bare Mo(110) slab, surface Mo atom (bonded to 10 Mo, and to O of the adsorbate; 0.1 Å above the adsorbate-free surface's top heavy atom; one of 2 alike) beside intact adsorbed iPrOH, coverage = 0.89/nm2 by RPBE ΔSCF on r2SCAN+rVV10 geometries → Fermi-referenced Mo 3d5/2 XPS binding energy calibrated to a single measured peak 227.78 eV, ΔBE(Mo 3d5/2) vs. the substrate peak -0.11 eV